Task: estimate the r²SCAN+rVV10 with HSE06 band edges result for Gd at the Mo position in 2H-MoTe2 in P63/mmc (remark: this method missed its lab check).
Answer: most positive thermodynamically stable charge state 0.00 e

Task: estimate the HSE result for the Si interstitial in cubic S3 Se1 Zn4 in P-43m (ordered phase of the alloy) (remark: a lower state may be missing; the guest may have taken a host atom's site; this method missed its lab check).
Answer: most positive thermodynamically stable charge state 4 e

Q: What does HSE give for Ti at the Al position in cubic Al1 Ga3 P4 in P-43m (ordered phase of the alloy) (remark: this method missed its lab check)?
A: The most positive thermodynamically stable charge state is 1 e and the lowest stable defect charge state is -1 e.

Q: What does DD-RSH-CAM give for H at the As position in cubic Al8 As7 Sb1 in F-43m (ordered alloy, 24g Wyckoff site, 4-fold Al coordination, average bond length 2.47 Å)?
A: The most positive thermodynamically stable charge state is 2 e.

Task: estimate the HSE result for I on S's site in zinc-blende CdS in F-43m (remark: a further charge may be stable; this method missed its lab check).
Answer: most positive thermodynamically stable charge state 1 e and lowest stable defect charge state 0.00 e

Q: What does HSE give for Mn at the Si position in orthorhombic C1 N4 Si2 in Aea2 (remark: this method missed its lab check)?
A: The most positive thermodynamically stable charge state is 1 e and the lowest stable defect charge state is -2 e.

Q: What does DD-RSH-CAM give for Ce on Mo's site in 2H-MoSe2 in P63/mmc (remark: not checked against measurements)?
A: The most positive thermodynamically stable charge state is 0.00 e and the lowest stable defect charge state is -2 e.

Q: What does DD-RSH-CAM give for the Co interstitial in cubic CeO2 (remark: a lower state may be missing; a further charge may be stable; this method missed its lab check)?
A: The most positive thermodynamically stable charge state is 5 e and the lowest stable defect charge state is 0.00 e.

Q: What does r²SCAN+rVV10 with HSE06 band edges give for Pb at the Mg position in tetragonal Mg1 Se2 Zn1 in P-4m2 (ordered phase of the alloy) (remark: a further charge may be stable)?
A: The most positive thermodynamically stable charge state is 2 e and the lowest stable defect charge state is 0.00 e.

Task: estimate the r²SCAN with HSE06 band edges result for Cr at the Mg position in cubic Mg1 Se8 Zn7 in F-43m (ordered phase of the alloy) (remark: a charge may not be stable; this method missed its lab check).
Answer: most positive thermodynamically stable charge state 2 e

Q: What does r²SCAN with HSE06 band edges give for W at the In position in cubic Al3 As4 In1 in P-43m (ordered phase of the alloy) (remark: a further charge may be stable)?
A: The most positive thermodynamically stable charge state is 1 e and the lowest stable defect charge state is -1 e.

Task: estimate the HSE result for F at the O position in α-NbO2 in I41/a (16f Wyckoff site, 3 Nb neighbours, mean distance 2.08 Å) (remark: a lower state may be missing; a further charge may be stable; this method missed its lab check).
Answer: most positive thermodynamically stable charge state 1 e and lowest stable defect charge state 0.00 e

Task: estimate the HSE result for Nb at the Al position in monoclinic Al3 N4 Y1 in Cm (ordered-alloy cell, site 2a, N coordination number 4, mean interatomic distance to these N atoms 1.95 Å).
Answer: most positive thermodynamically stable charge state 2 e and lowest stable defect charge state 0.00 e

Task: estimate the r²SCAN+rVV10 with HSE06 band edges result for Na at the Ge position in triclinic Ge4 S3 Se1 in P-1 (chemically ordered alloy, 2i site, 3 S neighbors, mean bond length 2.44 Å) (remark: this method missed its lab check).
Answer: most positive thermodynamically stable charge state 0.00 e and lowest stable defect charge state -1 e

Task: estimate the DD-RSH-CAM result for Ca at the Zr position in Hf1 O4 Zr1 in Cmmm.
Answer: most positive thermodynamically stable charge state 2 e and lowest stable defect charge state -2 e

Task: estimate the HSE result for Ca at the Mo position in rhombohedral MoS2 (remark: a further charge may be stable).
Answer: most positive thermodynamically stable charge state 0.00 e

Q: What does r²SCAN with HSE06 band edges give for Ge at the Zn position in cubic Mg1 Se4 Zn3 in P-43m (ordered phase of the alloy)?
A: The most positive thermodynamically stable charge state is 2 e and the lowest stable defect charge state is 0.00 e.

Task: estimate the r²SCAN+rVV10 with HSE06 band edges result for P at the Se position in triclinic Ge4 S1 Se3 in P-1 (chemically ordered alloy, 2i site, 3 Ge neighbors, mean bond length 2.56 Å) (remark: this method missed its lab check).
Answer: most positive thermodynamically stable charge state 0.00 e and lowest stable defect charge state -1 e

Task: estimate the HSE result for W at the Al position in rhombohedral LaAlO3.
Answer: most positive thermodynamically stable charge state 3 e

Task: estimate the HSE result for the Ag interstitial in cadmoselite (CdSe) (remark: a lower state may be missing; this method missed its lab check).
Answer: most positive thermodynamically stable charge state 1 e and lowest stable defect charge state 0.00 e